Simulation summary

Within PBE+D3(BJ), hexagonal zinc silicon nitride (ZnSiN2) [P-6m2] is found to have a lowest optical phonon frequency at Γ (imaginary shown as negative) of -221.8 cm-1.
Within PBE+U, Ba2MnCrO6 [P4/mmm] is found to have a calculated VBM–CBM gap of 0.00 eV.
TiTaO4 [P-421m] (-1.5% biaxial strain in the (001) plane) was studied in AM05, where its DOS near EF (about ±0.4 eV) equals 0.528 states/eV per atom, its DOS spin polarization near EF equals 46.89 %, its maximum spin magnetic moment on a single atom equals 0.664 μ_B, its ΔE vs. the undeformed cell equals 6.104 meV atom⁻¹ and its average of the two in-plane principal stresses (tension taken as positive) equals -5.609 GPa.
Within DFT (PBEsol), ZrHf2Nb2N5 [Imm2] is found to have an E_f of -1.61 eV per atom.
Within DFT (PBEsol), orthorhombic zirconium niobium silicide (ZrNbSi2) [Pmc21] is found to have an E_f of -0.82 eV per atom.
orthorhombic copper lithium fluoride (CuLi2F3) [Immm] (under 4.5 GPa) was studied in PBE+D4, where its volume equals 9.3 Å³/atom.
Within DFT (PBE), orthorhombic iron nickel boride (FeNiB) [Fmmm] (+1.5% axial strain in the [001] direction) is found to have a DOS near EF (about ±0.2 eV) of 0.781 states/eV per atom, a DOS spin polarization near EF of -10.41 % and a maximum spin magnetic moment on a single atom of 1.741 μ_B.
Within r2SCAN meta-GGA, a two-dimensional structure of manganese bismuth selenide (MnBi2Se4) is found to have an ionization energy of 5.56 eV.
Within vdW-DF2, monoclinic lead zirconate titanate 50/50 (Pb2ZrTiO6) [Cm] is found to have an effective mass of electrons of 0.56 m_e.
trigonal NbSiC2 [P3m1] (ε_biax = -1% in the (0001) plane) was studied in DFT (PBEsol), where its calculated VBM–CBM gap equals 0.00 eV.
cubic barium cadmium fluoride (Ba3CdF8) [Pm-3m] was studied in PBE+D3(BJ), where its harmonic mean of the directional hole effective masses equals 3.264 m_e.
orthorhombic Ge2N2O [Cmc21] (ε_biax = +0.8% in the (001) plane) was studied in PET-OMat-S (machine-learned potential), where its ΔE vs. the undeformed cell equals 1.387 meV atom⁻¹ and its average of the two in-plane principal stresses (tension taken as positive) equals 2.039 GPa.